r2SCAN gives SrLaCu2As2 [P-3m1, #164] a ΔEf of -1.01 eV per atom.
SCAN predicts that Ca4Pt [Pm-3m] (remark: doubtful: it includes the strain energy of another functional's geometry) has a ΔEf of -0.53 eV per atom.
HSE06 gives Na4AuCl3 [Pm-3m] a ΔEf of -1.42 eV per atom.
LDA predicts that SnZn4Se5 [Imm2, #44] (remark: doubtful: it includes the strain energy of another functional's geometry) has a ΔEf of -0.51 eV per atom.
r2SCAN gives Na4Be4AsP3 [Imm2, #44] a ΔEf of -0.57 eV per atom.
PBEsol predicts that ordered Ga0.5Al0.5As [P2/m, #10] has a ΔEf of -0.17 eV per atom.
RPA@r2SCAN gives Li2SOH2 [Pmn21, #31] (remark: doubtful: it includes the strain energy of another functional's geometry) a ΔEf of -1.27 eV per atom.
HSE06 predicts that TiPSe [Immm, #71] has a ΔEf of -1.07 eV per atom.
r2SCAN+SOC predicts that LaMo2Sn2C [P4/mmm, #123] has a ΔEf of -0.23 eV per atom.
PET-OMat-S (machine-learned potential) predicts that Zr3NbTi4Ge4 [Amm2, #38] has a ΔEf of -0.69 eV per atom.
r2SCAN+rVV10 gives ZrPtSe3Te [P3m1] a ΔEf of -0.98 eV per atom.
PET-OMat-S (machine-learned potential) predicts that MgPb2Sn3Te6 [C2/m, #12] has a ΔEf of -0.41 eV per atom.
HSE06+D3(BJ) gives In6Te3Se2S [P1, #1] (remark: doubtful: it relaxed to a cell whose proportions differ from the given one's by over 8%) a ΔEf of -0.49 eV per atom.
PET-OMat-S (machine-learned potential) predicts that Ti2Rh [Fd-3m] has a ΔEf of -0.07 eV per atom.
LDA predicts that Au6Sb3Te2Se [Cm] (remark: doubtful: it includes the strain energy of another functional's geometry) has a ΔEf of -0.05 eV per atom.
HSE06 gives In2Al2N3P [Pmm2, #25] (remark: doubtful: it includes the strain energy of another functional's geometry) a ΔEf of -0.42 eV per atom.
HSE06 gives TiTa2V3N6 [P3m1, #156] (remark: doubtful: it includes the strain energy of another functional's geometry) a ΔEf of -1.27 eV per atom.
PBEsol predicts that LaTa2Ir2 [I4/mmm, #139] has a ΔEf of -0.54 eV per atom.
GAM predicts that Ca4N2ClI [R-3m, #166] has a ΔEf of -1.01 eV per atom.
PBEsol gives Ga3AlAs3Sb [R3m] a ΔEf of -0.26 eV per atom.
r2SCAN gives Pd3InCu2 [P-3m1, #164] a ΔEf of -0.10 eV per atom.
HSE06 gives IrCuSn4 [P4/mmm] (remark: doubtful: it includes the strain energy of another functional's geometry) a ΔEf of -0.15 eV per atom.
HSE06 predicts that MoGeO2 [C2/m, #12] (remark: doubtful: it includes the strain energy of another functional's geometry) has a ΔEf of -1.08 eV per atom.
r2SCAN predicts that Sc3Zn2Ge [P-3m1, #164] has a ΔEf of -0.57 eV per atom.